Relaxed structures from a DFT study of C on Ge's site at the 90° Shockley partial in Ge (Fd-3m)

They can include metastable forms and reference structures, such as a clean host or a free molecule. Learned potentials proposed many of the starting structures, and made any amorphous part.

The defect in the dipole's cell (CGe575), relaxed in r2SCAN:
576
Lattice="19.6666 -19.7399 -0.006 21.9507 19.7399 -0.0039 0 0 16.0607" pbc="T T T"
Ge 17.179 -13.57 0.049
Ge 24.105 -13.559 0.039
Ge 19.492 -12.744 0.038
Ge 26.372 -12.69 0.027
Ge 12.456 -10.283 0.037
Ge 19.461 -10.279 -0.006
Ge 14.796 -9.449 -0.001
Ge 32.076 6.055 0.049
Ge 27.413 9.457 -0.002
Ge 22.743 10.284 -0.006
Ge 29.753 10.29 0.033
Ge 22.705 12.746 0.039
Ge 25.017 13.567 0.049
Ge 21.936 -16.857 0.101
Ge 17.277 -16.035 0.091
Ge 7.797 -6.945 0.057
Ge 10.13 -6.042 0.051
Ge 10.118 -3.518 0.073
Ge 5.265 -2.868 0.116
Ge 36.923 2.844 0.093
Ge 9.041 3.033 0.115
Ge 32.083 3.535 0.068
Ge 4.539 3.728 0.101
Ge 34.41 6.951 0.052
Ge 18.098 13.57 0.051
Ge 17.909 16.013 0.054
Ge 24.906 16.029 0.094
Ge 20.199 16.862 0.063
Ge 39.609 -0.418 0.187
Ge 2.581 0.422 0.204
Ge 37.244 0.37 0.234
Ge 4.937 -0.406 0.268
Ge 32.796 -0.744 0.459
Ge 9.486 0.654 0.549
Ge 30.409 -0.689 1.453
Ge 11.864 0.671 1.49
Ge 29.977 -3.062 1.828
Ge 16.451 -0.411 1.762
Ge 23.41 -0.404 1.82
Ge 18.812 0.419 1.824
Ge 25.774 0.421 1.755
Ge 29.776 -10.224 1.935
Ge 32.089 -7.088 1.926
Ge 25.232 -6.988 1.938
Ge 20.667 -6.16 1.942
Ge 27.534 -6.187 1.915
Ge 27.644 -3.751 1.853
Ge 20.784 -3.697 1.899
Ge 13.732 -3.628 1.899
Ge 16.138 -2.861 1.892
Ge 23.121 -2.856 1.887
Ge 19.1 2.873 1.886
Ge 26.08 2.871 1.887
Ge 12.308 3.054 1.862
Ge 28.484 3.631 1.892
Ge 21.434 3.711 1.897
Ge 14.621 3.763 1.874
Ge 14.678 6.204 1.915
Ge 21.542 6.173 1.94
Ge 16.969 7.034 1.927
Ge 10.12 7.102 1.936
Ge 12.431 10.239 1.94
Ge 22.955 -12.732 2.04
Ge 15.971 -10.277 2.011
Ge 22.919 -10.276 1.993
Ge 18.3 -9.456 1.996
Ge 11.289 -9.424 2.045
Ge 25.211 -9.433 1.979
Ge 18.336 -6.989 1.952
Ge 11.303 -6.912 2.047
Ge 34.361 -6.244 2.045
Ge 13.664 -6.114 1.96
Ge 34.307 -3.819 2.009
Ge 28.547 6.119 1.955
Ge 7.85 6.256 2.047
Ge 30.905 6.921 2.044
Ge 23.873 6.997 1.95
Ge 30.919 9.431 2.043
Ge 16.981 9.491 1.959
Ge 23.905 9.463 1.996
Ge 19.286 10.289 1.993
Ge 26.235 10.28 2.01
Ge 19.249 12.74 2.046
Ge 18.476 -16.854 2.106
Ge 20.767 -16.022 2.099
Ge 13.67 -13.604 2.064
Ge 20.662 -13.565 2.052
Ge 15.993 -12.753 2.051
Ge 6.583 -6.146 2.07
Ge 6.499 -3.67 2.109
Ge 36.525 -2.897 2.113
Ge 8.821 -2.768 2.12
Ge 33.38 2.742 2.095
Ge 5.687 2.896 2.12
Ge 35.698 3.653 2.091
Ge 7.909 3.825 2.112
Ge 26.208 12.754 2.05
Ge 21.537 13.574 2.051
Ge 21.386 16.028 2.076
Ge 23.69 16.854 2.096
Ge 1.46 -0.42 2.2
Ge 40.728 0.421 2.19
Ge 36.169 -0.447 2.298
Ge 6.047 0.444 2.301
Ge 33.781 0.284 2.431
Ge 8.428 -0.324 2.485
Ge 29.316 0.303 3.544
Ge 12.929 -0.309 3.574
Ge 26.907 -0.42 3.728
Ge 15.329 0.43 3.744
Ge 19.933 -0.412 3.838
Ge 22.289 0.429 3.835
Ge 28.628 -9.447 3.946
Ge 28.633 -7.029 3.927
Ge 30.95 -6.333 3.926
Ge 24.122 -6.146 3.941
Ge 30.967 -3.934 3.892
Ge 17.291 -3.696 3.907
Ge 24.251 -3.687 3.889
Ge 19.655 -2.869 3.905
Ge 26.58 -2.867 3.856
Ge 12.557 -2.76 3.898
Ge 29.66 2.757 3.885
Ge 15.67 2.878 3.873
Ge 22.568 2.884 3.9
Ge 17.985 3.714 3.892
Ge 24.929 3.706 3.902
Ge 11.257 3.933 3.896
Ge 18.083 6.178 3.932
Ge 11.261 6.334 3.932
Ge 13.575 7.038 3.93
Ge 13.576 9.456 3.95
Ge 26.37 -12.691 4.043
Ge 12.457 -10.289 4.049
Ge 19.465 -10.275 4.009
Ge 26.339 -10.257 3.993
Ge 14.796 -9.451 4.014
Ge 21.777 -9.445 3.995
Ge 14.827 -6.965 3.971
Ge 21.81 -6.984 3.953
Ge 17.181 -6.164 3.955
Ge 25.029 6.173 3.953
Ge 20.4 6.998 3.951
Ge 27.384 6.97 3.967
Ge 20.428 9.457 3.995
Ge 27.412 9.456 4.013
Ge 15.864 10.273 3.996
Ge 22.739 10.286 4.007
Ge 21.932 -16.859 4.115
Ge 17.288 -16.024 4.107
Ge 17.186 -13.562 4.064
Ge 24.103 -13.56 4.055
Ge 19.497 -12.738 4.053
Ge 7.795 -6.946 4.074
Ge 10.129 -6.042 4.067
Ge 10.114 -3.518 4.089
Ge 33.181 -3.024 4.078
Ge 5.256 -2.871 4.125
Ge 36.932 2.872 4.121
Ge 9.039 3.028 4.131
Ge 32.098 3.508 4.071
Ge 4.535 3.726 4.116
Ge 32.082 6.036 4.057
Ge 34.412 6.943 4.063
Ge 29.752 10.288 4.05
Ge 15.833 12.704 4.055
Ge 22.704 12.748 4.053
Ge 18.102 13.563 4.061
Ge 25.016 13.568 4.063
Ge 17.997 16.013 4.118
Ge 24.894 16.028 4.1
Ge 20.262 16.862 4.118
Ge 39.626 -0.417 4.211
Ge 2.576 0.419 4.216
Ge 4.932 -0.41 4.282
Ge 37.276 0.415 4.277
Ge 32.731 -0.652 4.535
Ge 9.484 0.649 4.566
Ge 30.362 -0.66 5.495
Ge 11.862 0.668 5.507
Ge 16.45 -0.409 5.777
Ge 23.416 -0.404 5.833
Ge 18.81 0.427 5.838
Ge 25.78 0.418 5.766
Ge 32.088 -7.092 5.949
Ge 27.537 -6.184 5.931
Ge 20.8 -3.696 5.913
Ge 27.61 -3.744 5.889
Ge 13.731 -3.628 5.913
Ge 29.924 -3.039 5.877
Ge 16.136 -2.86 5.905
Ge 23.144 -2.858 5.901
Ge 19.095 2.884 5.901
Ge 26.083 2.868 5.9
Ge 12.307 3.05 5.878
Ge 28.486 3.629 5.903
Ge 21.433 3.712 5.912
Ge 14.62 3.758 5.891
Ge 14.677 6.197 5.933
Ge 15.974 -10.274 6.027
Ge 22.919 -10.275 6.009
Ge 29.775 -10.226 5.951
Ge 18.304 -9.454 6.011
Ge 25.21 -9.433 5.996
Ge 18.339 -6.987 5.967
Ge 25.235 -6.987 5.954
Ge 20.671 -6.159 5.956
Ge 13.663 -6.115 5.974
Ge 28.548 6.115 5.968
Ge 21.539 6.174 5.955
Ge 16.976 7.005 5.956
Ge 23.87 6.999 5.965
Ge 10.119 7.1 5.952
Ge 16.996 9.449 5.999
Ge 23.901 9.466 6.011
Ge 12.432 10.234 5.957
Ge 19.289 10.284 6.011
Ge 26.232 10.28 6.025
Ge 18.477 -16.851 6.126
Ge 20.769 -16.021 6.116
Ge 13.672 -13.593 6.083
Ge 20.662 -13.564 6.068
Ge 15.997 -12.749 6.067
Ge 22.955 -12.732 6.056
Ge 11.29 -9.429 6.059
Ge 11.303 -6.916 6.061
Ge 34.355 -6.24 6.059
Ge 6.58 -6.145 6.085
Ge 34.299 -3.81 6.12
Ge 6.486 -3.67 6.125
Ge 36.521 -2.89 6.128
Ge 8.812 -2.77 6.136
Ge 33.386 2.766 6.126
Ge 5.684 2.894 6.135
Ge 35.703 3.671 6.117
Ge 7.907 3.823 6.127
Ge 7.848 6.255 6.063
Ge 30.91 6.906 6.056
Ge 30.921 9.421 6.057
Ge 19.25 12.737 6.061
Ge 26.205 12.755 6.067
Ge 21.541 13.57 6.07
Ge 21.429 16.025 6.118
Ge 23.718 16.855 6.127
Ge 1.467 -0.42 6.221
Ge 40.737 0.425 6.213
Ge 36.168 -0.439 6.307
Ge 6.042 0.441 6.316
Ge 8.424 -0.325 6.502
Ge 33.79 0.323 6.476
Ge 12.93 -0.309 7.59
Ge 29.289 0.314 7.579
Ge 19.935 -0.411 7.849
Ge 26.893 -0.417 7.755
Ge 15.329 0.429 7.761
Ge 22.293 0.429 7.848
Ge 28.635 -7.025 7.944
Ge 30.95 -6.325 7.947
Ge 30.968 -3.924 7.918
Ge 17.29 -3.696 7.917
Ge 24.253 -3.686 7.921
Ge 19.653 -2.868 7.912
Ge 26.583 -2.864 7.904
Ge 12.557 -2.76 7.912
Ge 29.654 2.763 7.906
Ge 15.67 2.877 7.891
Ge 22.569 2.884 7.914
Ge 17.985 3.712 7.918
Ge 24.93 3.705 7.914
Ge 11.257 3.933 7.911
Ge 11.261 6.335 7.947
Ge 13.576 7.037 7.946
Ge 19.465 -10.276 8.025
Ge 26.34 -10.256 8.008
Ge 14.795 -9.452 8.03
Ge 21.777 -9.445 8.012
Ge 28.63 -9.444 7.961
Ge 14.826 -6.965 7.986
Ge 21.811 -6.983 7.969
Ge 17.181 -6.164 7.969
Ge 24.124 -6.145 7.957
Ge 18.084 6.175 7.967
Ge 25.029 6.173 7.965
Ge 20.4 6.997 7.97
Ge 27.384 6.969 7.98
Ge 13.577 9.456 7.967
Ge 20.428 9.456 8.016
Ge 27.412 9.455 8.026
Ge 15.864 10.274 8.013
Ge 22.739 10.286 8.027
Ge 21.933 -16.859 8.134
Ge 17.287 -16.025 8.127
Ge 17.185 -13.563 8.081
Ge 24.104 -13.56 8.071
Ge 19.497 -12.738 8.069
Ge 26.371 -12.69 8.059
Ge 12.456 -10.289 8.067
Ge 7.796 -6.946 8.086
Ge 10.129 -6.043 8.08
Ge 10.114 -3.519 8.101
Ge 36.932 2.869 8.142
Ge 9.038 3.028 8.146
Ge 32.096 3.503 8.105
Ge 4.536 3.727 8.133
Ge 32.081 6.033 8.08
Ge 34.411 6.943 8.083
Ge 29.752 10.288 8.06
Ge 15.832 12.706 8.065
Ge 22.703 12.748 8.074
Ge 18.102 13.564 8.073
Ge 25.015 13.567 8.082
Ge 17.999 16.013 8.127
Ge 24.892 16.027 8.137
Ge 20.263 16.862 8.137
Ge 33.181 -3.027 8.191
Ge 5.255 -2.871 8.153
Ge 39.623 -0.418 8.227
Ge 2.576 0.42 8.238
Ge 4.932 -0.41 8.303
Ge 37.27 0.411 8.294
Ge 32.734 -0.645 8.562
Ge 9.485 0.65 8.58
Ge 30.366 -0.652 9.511
Ge 11.863 0.67 9.522
Ge 16.452 -0.411 9.792
Ge 25.774 0.423 9.789
Ge 27.54 -6.177 9.946
Ge 20.783 -3.696 9.926
Ge 27.651 -3.738 9.929
Ge 13.732 -3.628 9.927
Ge 29.985 -3.036 9.934
Ge 16.138 -2.861 9.919
Ge 23.119 -2.856 9.913
Ge 23.411 -0.403 9.852
Ge 18.814 0.419 9.853
Ge 19.1 2.873 9.917
Ge 26.079 2.873 9.916
Ge 12.307 3.053 9.894
Ge 28.482 3.635 9.921
Ge 21.435 3.71 9.927
Ge 14.62 3.761 9.908
Ge 15.969 -10.278 10.042
Ge 22.922 -10.274 10.025
Ge 29.777 -10.223 9.966
Ge 18.3 -9.457 10.026
Ge 25.214 -9.429 10.012
Ge 32.092 -7.087 9.967
Ge 18.336 -6.99 9.982
Ge 25.237 -6.983 9.969
Ge 20.666 -6.16 9.97
Ge 13.664 -6.114 9.989
Ge 28.546 6.121 9.984
Ge 14.678 6.203 9.952
Ge 21.543 6.173 9.971
Ge 16.97 7.03 9.983
Ge 23.874 6.996 9.98
Ge 10.121 7.103 9.967
Ge 16.982 9.486 10.037
Ge 23.905 9.462 10.026
Ge 12.433 10.24 9.972
Ge 19.286 10.288 10.029
Ge 26.235 10.279 10.039
Ge 18.476 -16.854 10.145
Ge 20.768 -16.021 10.133
Ge 13.667 -13.606 10.101
Ge 20.663 -13.564 10.083
Ge 15.991 -12.755 10.082
Ge 22.956 -12.731 10.072
Ge 11.289 -9.424 10.073
Ge 11.303 -6.912 10.075
Ge 34.363 -6.241 10.077
Ge 6.583 -6.146 10.1
Ge 6.499 -3.67 10.141
Ge 36.524 -2.905 10.143
Ge 35.697 3.65 10.141
Ge 7.909 3.826 10.142
Ge 7.851 6.257 10.078
Ge 30.905 6.92 10.067
Ge 30.919 9.43 10.069
Ge 19.246 12.739 10.077
Ge 26.208 12.753 10.082
Ge 21.535 13.573 10.09
Ge 34.304 -3.82 10.236
Ge 8.82 -2.768 10.151
Ge 1.459 -0.42 10.241
Ge 40.727 0.421 10.234
Ge 33.379 2.732 10.164
Ge 5.687 2.896 10.151
Ge 21.383 16.027 10.163
Ge 23.687 16.853 10.159
Ge 36.169 -0.456 10.324
Ge 6.047 0.444 10.332
Ge 8.428 -0.324 10.517
Ge 33.784 0.272 10.527
Ge 12.931 -0.309 11.604
Ge 29.303 0.319 11.598
Ge 26.899 -0.414 11.773
Ge 15.33 0.428 11.775
Ge 17.288 -3.696 11.934
Ge 24.228 -3.686 11.924
Ge 19.651 -2.87 11.931
Ge 26.548 -2.86 11.901
Ge 12.56 -2.76 11.927
Ge 19.934 -0.414 11.868
Ge 22.29 0.429 11.867
Ge 29.649 2.771 11.925
Ge 15.671 2.875 11.905
Ge 22.569 2.884 11.931
Ge 17.988 3.706 11.928
Ge 24.929 3.707 11.932
Ge 11.259 3.939 11.927
Ge 19.461 -10.279 12.039
Ge 26.344 -10.254 12.025
Ge 14.795 -9.449 12.044
Ge 21.773 -9.448 12.026
Ge 28.634 -9.44 11.976
Ge 14.826 -6.964 12.001
Ge 21.806 -6.985 11.982
Ge 28.63 -7.024 11.957
Ge 30.944 -6.324 11.961
Ge 17.181 -6.164 11.984
Ge 24.117 -6.146 11.97
Ge 31.058 -3.931 11.984
Ge 18.088 6.168 11.974
Ge 25.03 6.173 11.983
Ge 11.265 6.342 11.963
Ge 13.579 7.047 11.964
Ge 20.402 6.998 11.984
Ge 27.384 6.971 11.998
Ge 13.58 9.468 11.984
Ge 20.431 9.459 12.03
Ge 27.413 9.456 12.043
Ge 22.743 10.284 12.04
Ge 21.937 -16.856 12.148
Ge 17.279 -16.035 12.143
Ge 17.179 -13.57 12.096
Ge 24.106 -13.558 12.086
Ge 19.492 -12.743 12.084
Ge 26.374 -12.687 12.074
Ge 12.456 -10.283 12.08
Ge 7.797 -6.945 12.102
Ge 10.13 -6.042 12.096
Ge 10.117 -3.518 12.118
Ge 32.082 3.533 12.108
Ge 4.54 3.729 12.147
Ge 32.076 6.053 12.087
Ge 34.41 6.951 12.095
Ge 15.846 10.331 12.06
Ge 29.752 10.289 12.077
Ge 22.705 12.745 12.087
Ge 15.799 12.789 12.134
Ge 18.092 13.568 12.087
Ge 25.017 13.567 12.096
Ge 24.906 16.028 12.143
Ge 5.265 -2.868 12.162
Ge 36.925 2.846 12.168
Ge 9.041 3.033 12.161
Ge 17.899 16.006 12.198
Ge 20.191 16.858 12.194
Ge 4.936 -0.407 12.317
Ge 39.61 -0.418 12.251
Ge 2.58 0.422 12.25
Ge 37.249 0.375 12.331
Ge 33.336 -3.132 12.454
Ge 32.768 -0.723 12.637
Ge 9.486 0.653 12.595
Ge 30.367 -0.69 13.519
Ge 11.864 0.67 13.537
Ge 16.451 -0.411 13.808
Ge 25.777 0.422 13.807
Ge 27.58 -3.756 13.916
Ge 20.785 -3.697 13.944
Ge 13.732 -3.628 13.944
Ge 29.889 -3.059 13.898
Ge 16.137 -2.862 13.936
Ge 23.122 -2.856 13.932
Ge 23.413 -0.404 13.868
Ge 18.811 0.42 13.869
Ge 19.099 2.874 13.932
Ge 26.078 2.872 13.934
Ge 12.308 3.052 13.908
Ge 28.48 3.637 13.941
Ge 21.434 3.711 13.942
Ge 14.621 3.759 13.921
Ge 22.915 -10.277 14.039
Ge 29.807 -10.182 13.98
Ge 18.302 -9.454 14.042
Ge 25.206 -9.436 14.025
Ge 18.337 -6.988 13.997
Ge 25.224 -6.992 13.983
Ge 32.136 -7.002 13.978
Ge 20.668 -6.16 13.986
Ge 27.523 -6.192 13.959
Ge 13.664 -6.114 14.005
Ge 28.546 6.122 14.002
Ge 14.679 6.199 13.964
Ge 21.543 6.173 13.986
Ge 16.975 7.013 13.986
Ge 23.873 6.998 13.996
Ge 10.138 7.133 13.981
Ge 16.992 9.462 14.03
Ge 23.906 9.463 14.042
Ge 12.474 10.301 13.986
Ge 19.287 10.292 14.042
Ge 20.77 -16.02 14.146
Ge 13.672 -13.583 14.113
Ge 20.661 -13.565 14.098
Ge 15.997 -12.746 14.097
Ge 22.953 -12.733 14.086
Ge 15.973 -10.272 14.057
Ge 11.289 -9.424 14.09
Ge 11.304 -6.913 14.091
Ge 6.584 -6.145 14.115
Ge 34.341 -5.899 14.104
Ge 35.698 3.683 14.147
Ge 7.864 6.275 14.092
Ge 30.905 6.92 14.086
Ge 30.919 9.43 14.086
Ge 26.236 10.28 14.055
Ge 19.241 12.746 14.091
Ge 26.209 12.753 14.097
Ge 21.536 13.569 14.1
Ge 21.42 16.024 14.149
Ge 18.48 -16.853 14.156
C 34.293 -3.826 14.16
Ge 6.5 -3.67 14.155
Ge 36.175 -3.027 14.166
Ge 8.822 -2.768 14.166
Ge 40.735 0.425 14.243
Ge 33.372 2.812 14.155
Ge 5.694 2.904 14.166
Ge 7.917 3.838 14.157
Ge 23.713 16.858 14.157
Ge 36.081 -0.51 14.334
Ge 1.466 -0.418 14.251
Ge 6.05 0.449 14.347
Ge 8.43 -0.323 14.532
Ge 33.771 0.387 14.519
Ge 12.93 -0.309 15.619
Ge 29.315 0.307 15.604
Ge 26.905 -0.418 15.787
Ge 15.33 0.428 15.79
Ge 31.008 -3.945 15.88
Ge 24.232 -3.687 15.945
Ge 33.304 -3.162 15.893
Ge 19.65 -2.87 15.947
Ge 26.554 -2.863 15.921
Ge 12.56 -2.76 15.943
Ge 19.933 -0.414 15.882
Ge 22.288 0.429 15.881
Ge 29.654 2.763 15.935
Ge 15.671 2.875 15.92
Ge 22.568 2.884 15.946
Ge 17.987 3.706 15.944
Ge 24.928 3.707 15.948
Ge 11.259 3.939 15.94
Ge 26.34 -10.257 16.036
Ge 21.773 -9.448 16.042
Ge 28.63 -9.447 15.989
Ge 14.827 -6.964 16.017
Ge 21.806 -6.986 16
Ge 28.621 -7.033 15.972
Ge 30.934 -6.338 15.967
Ge 17.181 -6.164 16
Ge 24.118 -6.147 15.987
Ge 17.288 -3.696 15.95
Ge 18.088 6.168 15.987
Ge 25.03 6.174 15.998
Ge 11.265 6.342 15.976
Ge 13.579 7.047 15.973
Ge 20.401 6.998 15.998
Ge 27.384 6.972 16.014
Ge 13.579 9.468 15.993
Ge 20.431 9.458 16.042
Ge 15.844 10.335 16.008
Ge 15.804 12.793 16.053
